First-principles data

Al₂MgN₄Si [Pmn2₁]
functional: r²SCAN
V/N: 10.5 Å^3/atom

L21 AlCo₂Ta
functional: r²SCAN
density: 10.42 g/cm^3
ΔE vs. competing phases: -102 meV per atom
atomisation energy per atom: 5.75 eV/atom
density of states at the Fermi level: 0.19 per eV per atom